Crystal	Case	Theory	Remark	VBM relative to wurtzite, aligned at the anions [eV]	E_CBM − E_CBM(wurtzite), aligned at the anions [eV]
zinc blende Ga0.75Sc0.25N with In on 2.08% of the cation sites	stress-free, one quasi-random Ga35Sc12InN48 cell	HSE06 on r2SCAN+rVV10 geometries	not checked against measurements	-0.15	-0.17